Simulation summary

Within PBEsol+DMFT, L12 TaCo3 (space group Pm-3m) is found to have a largest long-lived d-shell local moment in the paramagnetic state of 0.205 μB, a maximum instantaneous local moment of a d shell of 1.436 μB and a quasiparticle mass enhancement 1/Z of 1.477.